| compound | symmetry | functional | calculated largest gap near E_F [eV] | calculated E_LUMO − E_HOMO [eV] |
|---|---|---|---|---|
| Cd2Hg2Zn3Te7 | Cm | HSE06 | 0.995 | 0.995 |
| In3Ga3B2As8 | Pm | B3LYP | 0.635 | 0.635 |